DFT results

crystal  space group  case  method  remark  result
ordered Zr0.5Ti0.5Se2  No. 10  sheet, layer count 3  vdW-DF-C09  -  calculated band gap 0.00 eV
ordered Cd0.25Mg0.5Zn0.25O  No. 38  In atom occupying a Zn lattice site, 1/4 substitution  LDA  doubtful: it includes the strain energy of another functional's geometry  substitution energy 0.42 eV
Ti2MnCo  Fm-3m  -  rSCAN  -  density of states within about 0.4 eV of the Fermi level 0.413 states/eV per atom
ordered W0.5Mo0.5S1.5Se0.5  No. 8  sheet, layer count 2  HSE06@PBE  doubtful  electron affinity 4.16 eV
zirconium disulfide  -  neutral S monovacancy in a sheet, with -0.75% equibiaxial in-plane strain applied to a 36-atom cell  r2SCAN  -  work function 5.12 eV
(110) TiHfCN surface  No. 123  8.9 Å thick film  PBE  -  work function 3.16 eV
PdAuPb4  No. 97  -  PBE  doubtful: the cell and its end members may not have kept one structure  energy of mixing from PdPb2 and AuPb2 in the I4/mcm structure 9.482 meV/atom
TaWMoP3  No. 38  -  PBEsol  -  density of states within about 0.4 eV of the Fermi level 0.401 states/eV per atom
(010) ordered Hf0.5Ti0.5WO4 surface  No. 65  10.3 Å thick film  revPBE  doubtful: it includes the strain energy of another functional's geometry  surface energy 0.79 J/m²
CaPbS2  R-3m  (11-20) surface, 4.1 Å film  PET-OMAD-S (machine-learned potential)  -  surface energy 0.44 J/m²
Al2NP  P3m1  (11-20) surface, 3.5 Å film  rSCAN  doubtful: it includes the strain energy of another functional's geometry  surface energy 0.42 J/m²
LuAl3O6  No. 148  -  HSE06@PBE  -  calculated band gap 6.56 eV